DFT results

Q: What does PBEsol give for a thin film exposing the (10-11) face of chromium palladium carbide Cr2Pd2C (about 7 Å thick (on the ordered crystal's own axes), with Mn for the outermost Cr) (remark: doubtful)?
A: The magnetization M is 0.35 μ_B/atom.

Q: What does r2SCAN+rVV10 give for the (11-20) surface of La2ZnCrO6 (R-3) (11.1 Å film)?
A: The magnetization M is 0.20 μ_B/atom.

Task: estimate the GAM result for orthorhombic Co2Mn2SiGe (Pmn2_1).
Answer: magnetization M 1.31 μ_B/atom

Q: What does PBEsol give for monoclinic scandium chromium telluride ScCr2Te4 (C2/m)?
A: The magnetization M is 0.95 μ_B/atom.

Q: What does r²SCAN give for the (010) facet of orthorhombic chromium oxide Cr2O3 (Immm) (7.7 Å film) (remark: not the ground state)?
A: The magnetization M is 1.20 μ_B/atom.

Task: estimate the sX-LDA result for Ni2P2O7 (C2/m) (remark: not the ground state).
Answer: magnetization M 0.36 μ_B/atom

Q: What does LDA give for the (100) surface of Rb4IrO4 (I4/m) (4.1 Å film) (remark: not the ground state)?
A: The magnetization M is 0.32 μ_B/atom.

Task: estimate the MS1 result for hexagonal intermetallic Mg6MnGa2 (P-62m) (remark: not the ground state).
Answer: magnetization M 0.40 μ_B/atom

Task: estimate the HSE06 result for BaIrPtS5O (P1).
Answer: magnetization M 0.11 μ_B/atom

Task: estimate the LDA result for cubic rubidium rhenium iodide Rb2ReI6 (Fm-3m) (remark: not the ground state).
Answer: magnetization M 0.33 μ_B/atom

Task: estimate the r²SCAN result for cubic intermetallic Cr4Ru8Be3Sn (Pm-3m).
Answer: magnetization M 0.20 μ_B/atom

Q: What does v2-sregTM give for tetragonal cerium iridium germanide CeIrGe3 (I4mm)?
A: The magnetization M is 0.18 μ_B/atom.

Task: estimate the HSE06 result for the (100) facet of tetragonal ytterbium iron germanide YbFe2Ge2 (I4/mmm) (5.8 Å film) (remark: doubtful: the result may owe much to the strain of another method's geometry).
Answer: magnetization M 0.95 μ_B/atom

Q: What does r2SCAN+rVV10 give for rhombohedral CrSb3Se8 (R-3m)?
A: The magnetization M is 0.18 μ_B/atom.

Q: What does HISS give for the (001) surface of V2TiO5 (Cmcm) (14.6 Å film)?
A: The magnetization M is 0.50 μ_B/atom.

Q: What does r2SCAN+rVV10 give for the (11-20) facet of trigonal intermetallic FeCoNi2 (P-3m1) (4.9 Å film)?
A: The magnetization M is 1.64 μ_B/atom.

Q: What does r²SCAN give for the (110) facet of cubic intermetallic NbCoNiAl (F-43m) (10.4 Å film) (remark: doubtful)?
A: The magnetization M is 0.25 μ_B/atom.

Task: estimate the r²SCAN result for the (11-20) surface of Pt2PdNi4 (R3m) (4.0 Å film).
Answer: magnetization M 0.76 μ_B/atom

Task: estimate the HSE06 result for Fe5Sb2As2 (Imm2).
Answer: magnetization M 1.53 μ_B/atom

Task: estimate the HISS result for the (100) facet of monoclinic MnLi2TeO6 (C2) (7.1 Å film).
Answer: magnetization M 0.30 μ_B/atom

Q: What does LDA give for the (001) surface of HfFe4Ge6 (I-42m) (4.3 Å film)?
A: The magnetization M is 0.85 μ_B/atom.

Task: estimate the r²SCAN result for the (11-20) facet of rhombohedral vanadium tin oxide VSnO2 (R-3m) (6.1 Å film) (remark: doubtful: the cells may be in different spin or electronic states, so their differences needn't come from the stated change).
Answer: magnetization M 0.19 μ_B/atom

Q: What does r2SCAN+D3(BJ)+SOC give for rhombohedral vanadium telluride VTe2 (R3m)?
A: The magnetization M is 0.34 μ_B/atom.

Q: What does r²SCAN give for the (110) surface of Fe4RhPd4 (I4/mmm) (11.2 Å film)?
A: The magnetization M is 1.72 μ_B/atom.